r2SCAN+rVV10 run on freestanding ZrO2 membrane with (011) faces and 12 cation layers, derived from the polar oIII polymorph (Pca2_1), polar axis c, with 3 H2O taken up on each face and 1 × (H⁺ taken off on the positive face and H⁺ added on the negative face) per 38 Å² cell (remark: not checked against measurements) finished: mean bond length of O bound to 2 cations (at the polarization's positive face) = 2.01 Å, mean Bader charge of O bound to 2 cations (at the polarization's positive face) = -1.28 e
r2SCAN+rVV10 run on a free-standing (001) film of 2 cation layers cut from tetragonal (P42/nmc) HfO2, indexed on a 3.6 × 3.6 × 5.2 Å cell, with 2 H2O taken up on each face per 25 Å² cell (remark: not checked against measurements; it may have no barrier to the lower form; sensitive to the arrangement of H; only metastable) finished: mean bond length of O bound to 2 cations (at the face with the lower vacuum level) = 2.05 Å, mean Bader charge of O bound to 2 cations (at the face with the lower vacuum level) = -1.29 e, mean bond length of O bound to 4 cations (at the face with the lower vacuum level) = 2.20 Å, mean Bader charge of O bound to 4 cations (at the face with the lower vacuum level) = -1.33 e, mean bond length of OH bound to 2 cations (at the face with the lower vacuum level) = 2.23 Å, mean Bader charge of OH bound to 2 cations (at the face with the lower vacuum level) = -0.70 e